Simulation summary

DFT (LDA) gives Fe2Ni2N in Cmmm a DOS near EF (about ±0.2 eV) of 1.076 states/eV per atom, a DOS spin polarization near EF of -50.31 % and a largest single-site spin moment (m_max) of 1.910 μ_B.
DFT-PBEsol predicts that rhombohedral PdAu in R-3m, No. 166 (+2.25% biaxial strain in (10-10), no Poisson relaxation) has a DOS near EF (about ±0.2 eV) of 0.667 states/eV per atom, an average vF of 5.067 10⁵ m/s, a strain energy of 19.00 meV per atom and an avg. in-plane stress (+ = tension) of 8.086 GPa.
DFT-PBEsol predicts that Ti4NbN5 in Immm has a DOS near EF (about ±0.2 eV) of 0.433 states/eV per atom.
DFT-PBEsol gives hcp Ta in P6₃/mmc, No. 194 a DOS near EF (about ±0.2 eV) of 1.234 states/eV per atom and an average vF of 5.168 10⁵ m/s.